{"compound": "interstitial O in amorphous In-Ga oxide (In:Ga = 2:1)", "system": "at a site where it rests at charge 0 as a peroxide ion, with O bonded to In at 2.15 Å, In at 2.15 Å, and O bonded to Ga at 1.93 Å, In at 2.30 Å", "method": "hybrid DFT (HSE06)", "remark": "a learned potential made the glass; not checked against measurements, and a related check on crystals missed; one site in one model", "(2-/0) CTL above the VBM [eV]": 2.02}
{"compound": "N on S's site beside N on S's site in the same plane in free-standing monolayer 2H-MoS2", "method": "hybrid DFT (HSE06)", "remark": "a charge is only barely stable; such values missed their lab check", "(2-/-) CTL above the VBM [eV]": 2.21, "(2-/-) CTL below the CBM [eV]": 0.01, "CTL (-1/-2) w.r.t. vacuum [eV]": -4.17}
{"compound": "cubic dysprosium oxide", "system": "Fᵢ", "method": "r2SCAN with HSE06 band edges + a polaron self-interaction correction", "remark": "a lower state may be missing; the host's gap may be too narrow; 4f levels left out", "(-/0) CTL above the VBM [eV]": 0.95, "(-/0) CTL below the CBM [eV]": 4.50}
{"compound": "beta-gallium oxide", "space_group": "C2/m, monoclinic", "system": "As_O, O site, CN = 3 (Ga), d_avg = 1.91 Å, M = 0 μB (q = +1), 1 μB (q = 0), metastable at q = +1", "method": "HISS", "remark": "one charge is never the lowest (negative U); this method missed its lab check", "(0/+) CTL above the VBM [eV]": 3.52, "(0/+) CTL below the CBM [eV]": 1.88}
{"compound": "C substituting for Se in free-standing monolayer 1T-SnSe₂", "method": "dielectric-dependent range-separated hybrid r2SCAN", "remark": "the same atoms are lower as another defect; such values missed their lab check", "(+/2+) CTL above the VBM [eV]": 0.66, "(+/2+) CTL below the CBM [eV]": 1.71, "CTL (+2/+1) w.r.t. vacuum [eV]": -6.39, "(0/+) CTL above the VBM [eV]": 1.42, "(0/+) CTL below the CBM [eV]": 0.94, "CTL (+1/0) w.r.t. vacuum [eV]": -5.62}
{"compound": "hawleyite (cadmium sulfide)", "system": "As_Cd", "method": "G₀W₀@r2SCAN + r2SCAN relaxation energies", "remark": "a charge may not be stable; not converged with the cell's size; not checked against measurements", "(+/2+) CTL above the VBM [eV]": 0.47}
{"compound": "sinoite (disilicon dinitride oxide)", "system": "Ni_Si", "method": "r2SCAN with HSE06 band edges", "remark": "less sure for a partly filled d or f shell; the host's gap may be too narrow; this method missed its lab check", "(0/+) CTL above the VBM [eV]": 0.66, "(0/+) CTL below the CBM [eV]": 5.96, "(-/0) CTL above the VBM [eV]": 1.55, "(-/0) CTL below the CBM [eV]": 5.06, "(2-/-) CTL above the VBM [eV]": 3.78, "(2-/-) CTL below the CBM [eV]": 2.84}
{"compound": "α-Al2O3", "space_group": "R-3c", "system": "Ru on Al's site, net spin 1 μB at charge 0 and 0 μB at charge -1", "method": "DFT (r2SCAN)", "remark": "this method missed its lab check", "(-/0) CTL above the VBM [eV]": 3.68, "(-/0) CTL below the CBM [eV]": 3.47}
{"compound": "zinc blende gallium phosphide", "system": "V_P, minimum-energy configuration at every charge state", "method": "DFT (r2SCAN)", "remark": "one charge would lose its carrier to a band; not checked against measurements", "(+/3+) CTL above the VBM [eV]": -0.13, "pressure coefficient of ε(+3/+1) − E_V [meV/GPa]": -87, "d[E_C − ε(+3/+1)]/dP [meV/GPa]": 68}
{"compound": "Ti_W point defect in suspended monolayer 2H-WS₂", "method": "r2SCAN+rVV10", "remark": "depends on the cell's size; such values missed their lab check", "(0/+) CTL above the VBM [eV]": -0.18, "(0/+) CTL below the CBM [eV]": 2.15, "CTL (+1/0) w.r.t. vacuum [eV]": -6.13}
{"compound": "diamond-cubic germanium", "space_group": "Fd-3m, cubic", "system": "Co_Ge, minimum-energy configuration at every charge state", "method": "DFT (r2SCAN)", "(2-/-) CTL above the VBM [eV]": 0.28, "pressure coefficient of ε(-1/-2) − E_V [meV/GPa]": 20, "d[E_C − ε(-1/-2)]/dP [meV/GPa]": 27, "lab value": "Ge (Fd-3m): defect level above the valence band = 0.25 eV (for Co, double acceptor, first ionization level)"}
{"compound": "hafnium silicate (HfSiO₄)", "space_group": "I4₁/amd, tetragonal", "system": "N_O, minimum-energy configuration at every charge state", "method": "DD-r2SCAN", "remark": "not checked against measurements", "(-/0) CTL above the VBM [eV]": 3.49, "pressure coefficient of ε(0/-1) − E_V [meV/GPa]": 4, "d[E_C − ε(0/-1)]/dP [meV/GPa]": 21}